DFT results

1. Bi2Au6In3Sb in Cm, monoclinic: r2SCAN (remark: doubtful) density of states within about 0.4 eV of the Fermi level 0.350 states/eV per atom
2. Zn4YCa in Immm, orthorhombic, neutral vacancy on the calcium sublattice (V_Ca), 24-atom supercell: GAM density of states within about 0.4 eV of the Fermi level 0.699 states/eV per atom
3. GaInNSb in Pmn21, orthorhombic: PBEsol density of states within about 0.4 eV of the Fermi level 0.178 states/eV per atom
4. In3Au4Sb3 in P3m1, trigonal, neutral vacancy on the gold sublattice (V_Au) (site 4 of 4), 30-atom supercell: r2SCAN density of states within about 0.4 eV of the Fermi level 0.354 states/eV per atom
5. Y2CuAl7 in P4mm, neutral Al vacancy (site 1 of 5), 30-atom cell: vdW-DF-cx density of states within about 0.4 eV of the Fermi level 0.339 states/eV per atom
6. Y2MgN in P63/mmc, hexagonal: HSE06 density of states within about 0.4 eV of the Fermi level 0.727 states/eV per atom
7. Ni7Si in Fm-3m, cubic, neutral vacancy on the silicon sublattice (V_Si), 32-atom supercell: r2SCAN+rVV10 density of states within about 0.4 eV of the Fermi level 0.983 states/eV per atom, spin polarisation near the Fermi level -61.09 %, largest spin moment on one atom 0.808 μB
8. Heusler Co2MnSi in Fm-3m, cubic, arsenic on the silicon site (As_Si), site fraction 1/8: r2SCAN density of states within about 0.4 eV of the Fermi level 0.291 states/eV per atom, spin polarisation near the Fermi level 87.36 %, net spin moment of the cell 41 μB, largest spin moment on one atom 3.224 μB
9. Mo2Ta in P-3m1, trigonal, neutral vacancy on the tantalum sublattice (V_Ta), 36-atom supercell: PBEsol density of states within about 0.4 eV of the Fermi level 0.642 states/eV per atom
10. A15 W, substitutional zinc atom (Zn_W) (12-fold site), site fraction 1/32: SG4 density of states within about 0.4 eV of the Fermi level 0.448 states/eV per atom
11. Hf8C3N2 in C2/m, S substituting for C (site 2 of 2), 1 in 6: r2SCAN density of states within about 0.4 eV of the Fermi level 0.426 states/eV per atom
12. MgRh4In3 in I4/mmm: PBEsol density of states within about 0.4 eV of the Fermi level 0.263 states/eV per atom, shear modulus (Hill average) 80.44 GPa, Young's modulus (Hill average) 207.6 GPa, elastic constant C11 282.9 GPa, elastic constant C12 88.39 GPa, elastic constant C13 124.7 GPa
13. pyrite-type Ir3Te8 in R-3, rhombohedral: vdW-DF2 density of states within about 0.4 eV of the Fermi level 0.340 states/eV per atom
14. AlTaTiC in P-6m2, hexagonal: HISS density of states within about 0.4 eV of the Fermi level 0.235 states/eV per atom
15. IrCaO4 in P21/c, monoclinic: r2SCAN density of states within about 0.4 eV of the Fermi level 0.451 states/eV per atom, spin polarisation near the Fermi level 45.10 %, largest spin moment on one atom 0.415 μB
16. Ta2B in I4/mcm, tetragonal: revTPSS density of states within about 0.4 eV of the Fermi level 0.435 states/eV per atom
17. In8RhCa2 in P4/mmm, tetragonal, neutral rhodium on the indium site (Rh_In) (site 3 of 3), 33-atom supercell: r2SCAN density of states within about 0.4 eV of the Fermi level 0.410 states/eV per atom
18. UFeAs2 in P4/nmm, Co substituting for Fe, 25% Co: LDA density of states within about 0.4 eV of the Fermi level 1.728 states/eV per atom, spin polarisation near the Fermi level -1.96 %
19. Al5Mo in C2/c, monoclinic, yttrium on the molybdenum site (Y_Mo), site fraction 1/6: r2SCAN density of states within about 0.4 eV of the Fermi level 0.250 states/eV per atom
20. Cr7V6 in R-3m, rhombohedral, molybdenum on the vanadium site (Mo_V) (15-fold site), site fraction 1/24: PBEsol density of states within about 0.4 eV of the Fermi level 1.071 states/eV per atom
21. Mo3Nb2HfN6 in P312, trigonal, tungsten on the niobium site (W_Nb) (site 2 of 2), site fraction 1/6: r2SCAN density of states within about 0.4 eV of the Fermi level 0.384 states/eV per atom
22. Mo2Nb3HfN6 in P3m1, trigonal, bismuth on the molybdenum site (Bi_Mo) (site 2 of 2), site fraction 1/8: HSE06 density of states within about 0.4 eV of the Fermi level 0.264 states/eV per atom
23. CrTa2B2 in P4/mbm, tetragonal: r2SCAN-L density of states within about 0.4 eV of the Fermi level 0.286 states/eV per atom
24. In2ZnNb3 in P4/mmm, tetragonal: r2SCAN density of states within about 0.4 eV of the Fermi level 0.434 states/eV per atom